First-principles data

## CaF2 (111) surface, ligand transfer F* + SiHCl(CH3)2 → Cl* + SiHF(CH3)2, which hands Cl to a top Ca atom (originally bonded to 7 F), 1.52 nm² surface cell
ωB97M-V//r2SCAN+rVV10 results
remark: not checked against measurements
energy of adsorption before the reaction step (negative if bound): -0.42 eV
reaction energy ΔE = E(separated products) − E(separated reactants): -0.58 eV
E(adsorbed products) − E(separated reactants): -1.03 eV
energy to desorb the gaseous product: 0.45 eV

## O-vacancy center near the interface of a nitrided SiO2 gate dielectric on polar-oriented 4H-SiC, 2.3 Å into the amorphous SiO2 from interface 1, the Si face, (0001), of 4H-SiC against nitrided SiO2, total charge 0, reaction: among the atoms of Si-Si + HF, a step that breaks Si-Si and F-H and forms Si-H, Si-H and Si-F
HSE06 results
remark: one path at one site in one model; a more direct path may be much lower; not checked against measurements
energy at the top of the minimum-energy path relative to the unreacted neutral site and isolated HF: 1.83 eV

## solid Cr(thd)2(bipy), molecular crystal, space group Pbcn, 4 formula units per primitive cell
PBE0-D4//rev-vdW-DF2 results
remark: the same calculation in rev-vdW-DF2 missed its lab check on differences between like compounds
magnitude of the static lattice energy (vibrations neglected): 146.6 kJ mol⁻¹
sublimation enthalpy at 298 K, estimated as the static lattice energy magnitude minus 2RT: 141.6 kJ mol⁻¹
D4 vdW part of the vibrationless sublimation energy: 183.5 kJ mol⁻¹

## h-boron nitride (space group P63/mmc, #194), aluminum–oxygen complex (Al_B–O_N), at the measured lattice, charge 0, spin 1/2, about Cs symmetry, nucleus: N with 2 B at 1.40 to 1.42 Å and 1 Al at 1.78 Å, 3.66 Å from the atom with the most spin, mean of 2 alike
HSE06 results
isotropic ¹⁴N hfcc: 2.67 MHz
dipolar hyperfine coupling T of ¹⁴N (A∥ = A_iso + 2T): 0.46 MHz
¹⁴N quadrupole coupling constant e²qQ/h: -1.83 MHz
η_EFG: 0.14
∫(ρ↑ − ρ↓) dV over the atom's Voronoi cell: 0.007 electrons
spin-up minus spin-down s occupation in the atom's PAW sphere: 0.001 electrons

## conversion of surface-bound Al(CH3)3 and WBr5 into surface-bound Al(CH3)3Br and WBr4 on W(110)
harmonic transition-state theory on r2SCAN+rVV10//rev-vdW-DF2 results
remark: the same calculation in rev-vdW-DF2 missed its lab check on barriers; a bond is so stretched that an adsorbate may be little more than its pieces; only an estimate, as no saddle converged
lg(k_rev/s⁻¹) at 300 °C, site-normalised, unit coverages: 1.8

## germanium, carbon interstitial (C_i), at the measured lattice, charge +1, spin 1/2, about C2v symmetry, nucleus: Ge with 4 Ge at 2.43 to 2.45 Å, 5.54 Å from the atom with the most spin, mean of 4 alike
r2SCAN on HSE06 geometries results
∫(ρ↑ − ρ↓) dV over the atom's Voronoi cell: 0.011 electrons

## bare, unpassivated (-111) surface of the monoclinic polymorph of ZrO2, C atom (in C2F3O2; bonded to 2 O and C) of reacted CF3COOH (split into C2F3O2 (on Zr) and H (on O)), 0.75 nm⁻² coverage
PBEsol ΔSCF on r2SCAN+rVV10 geometries results
remark: not checked against measurements; other products may be lower; less sure, as electrons probably drifted into a level that the hole pulls down
C 1s CLS vs. the C site with 2 O and one C as bonded neighbors in gas-phase CF3COOH: -2.40 eV

## calcium and hafnium co-doped GaN, hexagonal BN-like polymorph with planarity enforced, 8.33% and 8.33% of cation sites respectively, on a wurtzite-phase (0001) template at 0% epitaxial strain, single quasirandom Ga40Ca4Hf4N48 supercell
PBEsol results
remark: not checked against measurements
film energy relative to the wurtzite-type film: 415.1 meV per formula unit